Calculated properties

When zinc-blende InP in F-43m (+0.8% uniaxial strain along [001]) is calculated with DFT-PBEsol, the total energy per atom referenced to zero strain is 0.291 meV/atom and the σ_uniaxial (tensile > 0) is 0.463 GPa.
We ran DFT-PBEsol on Mg5Co9P7 in P-6 (+1% uniaxial strain along [0001]) and found that its average transverse strain is -0.283 %.
We ran DFT-PBE on tetragonal CuIn in P4/mmm, No. 123 (initially P4/mmm) and found that its density of states within about 0.2 eV of the Fermi energy is 0.368 states/eV per atom and its mean magnitude of the group velocity on the Fermi surface is 11.11 10⁵ m/s.
We ran MACE-MPA-0 (machine-learned potential) on monoclinic NbMo3 in P2/m, No. 10 (remark: without LO-TO splitting) and found that its highest optical phonon frequency at Γ is 245 cm⁻¹.
We ran PET-OMAD-S (machine-learned potential) on cubic Cs3Sb in Fm-3m, No. 225 (+2.4% (110) biaxial strain) and found that its V/N is 47.3 Å³ per atom.
We ran DFT-PBE on monoclinic ZnCdMg4O6 in Cm, No. 8 and found that its mean distance d_avg of the 4 nearest atoms from the Mg site is 2.025 Å.
We ran PBE+U on rhombohedral Ba4CrRe2O12 in R-3m, No. 166 and found that its V/N is 14.0 Å³ per atom.
When Co3NiSn4 in R3 is calculated with PET-OMat-S (machine-learned potential), the lowest optical phonon frequency at Γ (imaginary shown as negative) is 97.31 cm⁻¹.
When an atomically thin sheet of NbS2 (at the lattice parameters of MoS2) is calculated with GFN1-xTB (tight binding) (remark: doubtful), the theoretical bandgap energy is 0.00 eV.
We ran DFT-PBE on monoclinic CrPtS4 in P2/m, No. 10 (+1.5% uniaxial deformation along [001], cell otherwise fixed) and found that its density of states within about 0.2 eV of the Fermi energy is 0.423 states/eV per atom, its electron spin polarization in an energy window around E_F is 31.81 % and its largest on-site spin moment is 2.947 μB.
When tetragonal Sr2ZnMoO6 in I4/m, No. 87 is calculated with DFT-PBEsol, the direction-averaged optical dielectric constant is 5.344, the mean long-wavelength refractive index is 2.312 and the linear birefringence (e-ray index minus o-ray index) is 0.000.
When cubic Mg3Y2As4 in P-43m, No. 215 (biaxially strained by +1.5% in the (001) plane, cell otherwise fixed) is calculated with HSE06@PBE, the theoretical lowest direct bandgap is 2.367 eV.
We ran PBE+D3(BJ) on InS in P-6m2 (on the lattice of InSe) and found that its theoretical bandgap energy is 0.39 eV. In experiments on unstrained InS (orthorhombic, Pnnm), the band gap is 1.9 eV.
When tetragonal GeSc2Se2Te2 in I-4m2, No. 119 (-1.6% (001) biaxial strain) is calculated with DFT-PBEsol, the out-of-plane strain ε_⊥ for the (001) orientation is 0.330 %.
We ran DFT-PBEsol on cubic GeC7 in P-43m, No. 215 and found that its m_e* is 0.43 m0.
We ran MACE-MPA-0 (machine-learned potential) on cubic MnCrGa2 in Fm-3m, No. 225 (remark: without LO-TO splitting) and found that its highest optical phonon frequency at Γ is 182 cm⁻¹.
We ran DFT-r2SCAN on trigonal CdSiNSb in P3m1, No. 156 (remark: without LO-TO splitting) and found that its highest optical phonon frequency at Γ is 882 cm⁻¹.
We ran r2SCAN+rVV10 on CrSi2-type TaGe2 (remark: doubtful: it includes the strain energy of another functional's geometry) and found that its energy relative to the MoSi2-type phase is -52.63 meV/atom.
When tetragonal Fe5Co3Mn2 in P4/mmm, No. 123 is calculated with DFT (LDA), the largest on-site spin moment is 2.459 μB.
When InN is calculated with MACE-MPA-0 (machine-learned potential), the bulk modulus K is 113 GPa. When it is measured, the bulk modulus is 125 GPa (wurtzite, X-ray diffraction).
We ran PET-MAD-S 1.6 (machine-learned potential) on hexagonal ZnSiN2 in P-6m2, No. 187 (remark: doubtful: it includes the strain energy of another functional's geometry) and found that its ΔH_f is 0.33 eV/atom.
When Mn2Fe5 in R-3m (+1.5% uniaxial strain along [0001]) is calculated with MEAM (force field), the total energy per atom referenced to zero strain is 1.551 meV/atom and the σ_uniaxial (tensile > 0) is 2.798 GPa.
We ran DFT (LDA) on trigonal Ga2NSb in P3m1, No. 156 and found that its V/N is 18.5 Å³ per atom.
When TiW2NbSi4 in Pmm2 is calculated with DFT-PBE (remark: doubtful: it includes the strain energy of another functional's geometry), the ΔH_f is -0.22 eV/atom.